Calculated properties

Calculations on yttrium-site molybdenum in YAl₃N₄ in Cm, No. 8 (an ordered alloy) with DD-RSH-CAM yield a q_max (stable charge states) of 3 e and a lower limit of the stable charge states of -1 e.
With ωB97M-V//ωB97X-D3(BJ), we obtain for gaseous AlCl(OMe)⁻ (anion of: chloro(methoxo)aluminium) a ground state multiplicity M of 1.